Within r2SCAN+SOC, Mg$_{3}$RuPd$_{2}$Sn$_{3}$ intermetallic in P$\bar{6}$2m, hexagonal (remark: doubtful) is found to have a density of states N(E) averaged over approximately E$_{F}$ ± 0.2 eV of 0.448 states/eV per atom. The (001) surface of palladium copper germanide (Pd$_{8}$CuGe$_{2}$) in Immm, orthorhombic (5.7 Å film) was studied in DFT-PBEsol, where its density of states N(E) averaged over approximately E$_{F}$ ± 0.2 eV equals 0.952 states/eV per atom.